Simulation summary

compound & space group & system & theory & remark & result \\
\hline
Pt$_{2}$Si$_{3}$ & #164 & - & PBEsol & - & electronic density of states near the Fermi level (within about 0.2 eV) 0.422 states/eV per atom \\
Cu$_{4}$Rh & #87 & - & optPBE-vdW & - & electronic density of states near the Fermi level (within about 0.2 eV) 0.480 states/eV per atom \\
MgPt2Ga & Fm-3m & - & r2SCAN+SOC & - & electronic density of states near the Fermi level (within about 0.2 eV) 0.425 states/eV per atom \\
HBr & #225 & - & r2SCAN+D3(BJ) & - & electronic density of states near the Fermi level (within about 0.2 eV) 0.399 states/eV per atom; avg. Fermi velocity v$_{F}$ 3.790 10⁵ m/s; ΔE (vs. Cmc21 phase) 1153 meV/atom \\
Sn$_{2}$ZrSe$_{5}$Te & #156 & - & HSE06 & - & electronic density of states near the Fermi level (within about 0.2 eV) 0.092 states/eV per atom \\
CuAlOSe & #129 & P = 1 GPa & rev-vdW-DF2 & - & electronic density of states near the Fermi level (within about 0.2 eV) 0.252 states/eV per atom \\
MgScAl6 & P4/mmm & -0.5% biaxial strain in the (001) plane & HSE06 & - & electronic density of states near the Fermi level (within about 0.2 eV) 0.281 states/eV per atom \\
MnRuFeAl & #216 & - & PBEsol & not the ground state & electronic density of states near the Fermi level (within about 0.2 eV) 0.323 states/eV per atom; avg. Fermi velocity v$_{F}$ 2.128 10⁵ m/s; spin polarisation near the Fermi level 70.30 %; shear modulus (VRH average) 129.1 GPa; modulus of elasticity (Hill average) 324.1 GPa; elastic stiffness c11 341.7 GPa \\
In6GaBi & P4/mmm & -3% biaxial strain in the (100) plane & PBEsol & - & electronic density of states near the Fermi level (within about 0.2 eV) 0.479 states/eV per atom; average in-plane stress (tensile positive) -0.286 GPa \\
Co$_{2}$NiGa$_{3}$ & #123 & ε$_{biax}$ = -1.5% in the (001) plane, all other strains zero & r²SCAN & - & electronic density of states near the Fermi level (within about 0.2 eV) 0.417 states/eV per atom; E(ε) − E(0) 7.191 meV/atom; average in-plane stress (tensile positive) -6.561 GPa \\
Nb$_{3}$Ru$_{3}$Ga$_{2}$ & #160 & lattice fixed to that of V$_{3}$Ru$_{3}$Ga$_{2}$ & r2SCAN+SOC & - & electronic density of states near the Fermi level (within about 0.2 eV) 0.648 states/eV per atom \\
BaIr & #166 & - & HSE06 & - & electronic density of states near the Fermi level (within about 0.2 eV) 0.919 states/eV per atom; avg. Fermi velocity v$_{F}$ 4.291 10⁵ m/s \\
TaNb3Mo3Al & R3 & +1.5% biaxial strain in the (11-20) plane & r²SCAN & - & electronic density of states near the Fermi level (within about 0.2 eV) 0.591 states/eV per atom; E(ε) − E(0) 7.357 meV/atom; average in-plane stress (tensile positive) 4.806 GPa \\
LaNiO3 & R-3c & +2.4% uniaxial strain along [1-100], other dimensions held & HSE06 & - & electronic density of states near the Fermi level (within about 0.2 eV) 0.229 states/eV per atom; E(ε) − E(0) 4.730 meV/atom; uniaxial stress σ (positive in tension) 6.166 GPa \\
Nb$_{5}$Ir & #65 & P = 4 GPa & r²SCAN & - & electronic density of states near the Fermi level (within about 0.2 eV) 0.546 states/eV per atom \\
MnNi$_{6}$Cu & #123 & - & r²SCAN & - & electronic density of states near the Fermi level (within about 0.2 eV) 0.764 states/eV per atom; spin polarisation near the Fermi level -58.90 %; shear modulus (VRH average) 92.84 GPa; modulus of elasticity (Hill average) 240.5 GPa; elastic stiffness c11 263.4 GPa; elastic stiffness c12 164.3 GPa \\
Ag$_{5}$Li$_{3}$ & #123 & P = 12 GPa & LAK & - & electronic density of states near the Fermi level (within about 0.2 eV) 0.294 states/eV per atom \\
MgSiB$_{4}$ & #191 & - & LDA & - & electronic density of states near the Fermi level (within about 0.2 eV) 0.157 states/eV per atom \\
MAX-phase Ta$_{2}$GaC & - & biaxially strained by +2% in the (0001) plane & r²SCAN & - & electronic density of states near the Fermi level (within about 0.2 eV) 0.398 states/eV per atom; E(ε) − E(0) 9.293 meV/atom; average in-plane stress (tensile positive) 4.976 GPa \\
Pt2NiSi3 & R3m & - & revTPSS & - & electronic density of states near the Fermi level (within about 0.2 eV) 0.387 states/eV per atom \\
B2 VRu & #221 & P = 12 GPa & PBEsol & - & electronic density of states near the Fermi level (within about 0.2 eV) 1.494 states/eV per atom; avg. Fermi velocity v$_{F}$ 3.315 10⁵ m/s \\
TaOsAgO6 & P312 & +2% biaxial strain in the (0001) plane & r2SCAN+rVV10 & - & electronic density of states near the Fermi level (within about 0.2 eV) 0.241 states/eV per atom; spin polarisation near the Fermi level 99.59 %; largest local spin magnetic moment μ$_{spin}$ 1.608 μ_B \\
Nb$_{2}$TiMo & #123 & -0.5% strain applied along the [001] axis & v2-sregTM & - & electronic density of states near the Fermi level (within about 0.2 eV) 1.346 states/eV per atom; avg. Fermi velocity v$_{F}$ 3.830 10⁵ m/s \\
WPt$_{2}$Ni$_{2}$ & #12 & - & AM05 & - & electronic density of states near the Fermi level (within about 0.2 eV) 0.805 states/eV per atom \\